Computed values

rhombohedral CrAuS2 [R-3m]
functional: DFT-r2SCAN
depth of absorption at 30.4 nm by TDDFT: 26.5 nm
depth of absorption at 58.4 nm by TDDFT: 9.9 nm
reflectance at 30.4 nm by TDDFT: 0.43 %
reflectance at 58.4 nm by TDDFT: 12.8 %

Ce6GaS12 [R-3]
functional: DFT-r2SCAN
depth of absorption at 30.4 nm by TDDFT: 49.2 nm
depth of absorption at 58.4 nm by TDDFT: 13.9 nm
reflectance at 30.4 nm by TDDFT: 0.72 %
reflectance at 58.4 nm by TDDFT: 4.8 %
depth of absorption at 30.4 nm over that at 58.4 nm: 3.5